First-principles data

r2SCAN+SOC gives V2CuC (space group R-3m) an electronic DOS in a window of about ±0.2 eV centered on the Fermi energy of 0.763 states/eV per atom and an average electron speed at the Fermi level of 2.847 10⁵ m/s. DFT-LDA predicts that CsI2 (space group C2/m) has a calculated Eg (direct) of 1.538 eV. MACE-MPA-0 (machine-learned potential) gives Mn5Rh (space group P-62m) a minimum optical phonon frequency ω_min at the Γ point (imaginary modes negative) of 98.09 1/cm. DFT (PBEsol) gives Ca3AlGaAs4 (space group C2) (remark: doubtful) a low-frequency dielectric constant of 20.7. DFT (PBEsol) predicts that ordered LiBr0.25Cl0.75 (space group Amm2) (remark: doubtful) has an orientationally averaged effective hole mass (harmonic average) of 1.539 m₀. DFT (PBEsol) predicts that Ca2MgPAs (space group Cmc21) (+2.4% biaxial strain in the (010) plane, other dimensions held) has a minimum optical phonon frequency ω_min at the Γ point (imaginary modes negative) of 91.88 1/cm, an average ε∞ of 8.732 and a directionally averaged long-wavelength refractive index of 2.955. r2SCAN meta-GGA predicts that LiCa4B3N6 (space group Im-3m) (in the LiSr4B3N6 lattice) (remark: without LO-TO splitting) has an ω_max(Γ) of 1666 1/cm. DFT (PBEsol) predicts that In4NP2Sb (space group P-4m2) has a mean atomic volume of 24.4 Å3/atom. HSE06 hybrid DFT predicts that Li2BaMg2Ga2 (space group R-3m) has a formation energy from the elements of -0.25 eV per atom. HSE06 hybrid DFT predicts that CaSnS2 (space group P4/mmm) ((001)-plane biaxial strain: +3%) has a mean atomic volume of 25.1 Å3/atom. BEEF-vdW predicts that Nb3Pd (space group Cmmm) has a mean atomic volume of 17.4 Å3/atom. HSE06 hybrid DFT predicts that CaPdO3 (space group P63mc) has a formation energy from the elements of -1.33 eV per atom.